First-principles data

rutile MoO2 in P42/mnm, -0.75% biaxial strain in the (110) plane by TM -> density of states N(E) averaged over approximately EF ± 0.2 eV 0.246 states/eV per atom, spin polarization ratio near the Fermi energy 83.23 %, maximum local spin moment 1.813 μB
Hf2PdAs4 in P-4m2 by TPSS -> density of states N(E) averaged over approximately EF ± 0.2 eV 0.349 states/eV per atom
Au4Ge in I-42m by v2-sregTM -> density of states N(E) averaged over approximately EF ± 0.2 eV 0.117 states/eV per atom
MgPd6Ga in P4/mmm, tetragonal by vdW-DF2 -> density of states N(E) averaged over approximately EF ± 0.2 eV 1.135 states/eV per atom